- non-crystalline In-Ga oxide of metal composition In:Ga = 1:5, O atom (bonded to 1 In and 2 Ga; 3.92 Å from the defect) at interstitial H (charge -1; as a hydroxyl; nearest metals Ga at 2.6 Å, Ga at 2.6 Å, Ga at 2.7 Å, Ga at 2.8 Å and Ga at 3.0 Å): LAK on r2SCAN geometries (remark: such values missed their lab check; a learned potential made the glass; metals trap two of the electrons, and in HSE06 such forms are almost never as stable as charge +1; includes a lasting rearrangement of the glass) ¹⁷O NMR quadrupolar coupling parameter C_Q 4.60 MHz
- amorphous indium gallium zinc oxide with an atomic ratio of In:Ga:Zn = 2:1:2, O atom (bonded to 2 In and 1 Ga; 3.35 Å from the defect) at an O vacancy (charge 0; the missing O was bonded to 1 In and 3 Zn; nearest metals Zn at 1.5 Å, In at 1.9 Å, Zn at 2.3 Å, Zn at 2.5 Å and Zn at 3.7 Å): HSE06 on r2SCAN geometries (remark: such values missed their lab check; a learned potential made the glass) ¹⁷O NMR quadrupolar coupling parameter C_Q 4.12 MHz